Computed values

With DFT (r2SCAN), we obtain for Pd2TiLa (P4/mmm, No. 123) a volume of 19.5 Å³ per atom.
Calculations on ZrCu2As2 (P-3m1, No. 164) with DFT (r2SCAN) (remark: without LO-TO splitting) yield a highest zone-center phonon frequency of 231 cm⁻¹.